Calculated properties

[harmonic free energies on rev-vdW-DF2] surface-bound NH3 on the mixed Al/Ru-terminated (110) plane of RuAl, lateral cell area: 1.01 nm² (remark: not checked against measurements; rough, and ignores reactions): coverage in equilibrium with 10 Pa of NH3 at 200 °C = 0.0 per nm², coverage in equilibrium with 10 Pa of NH3 at 300 °C = 0.0 per nm², coverage in equilibrium with 10 Pa of NH3 at 400 °C = 0.0 per nm²
[harmonic free energies on rev-vdW-DF2] atomic O adlayer on Ir(100), lateral cell area: 1.19 nm² (remark: rough, and ignores reactions): coverage in equilibrium with 10 Pa of O2 at 200 °C = 13.4 per nm², coverage in equilibrium with 10 Pa of O2 at 300 °C = 13.4 per nm², coverage in equilibrium with 10 Pa of O2 at 400 °C = 13.4 per nm²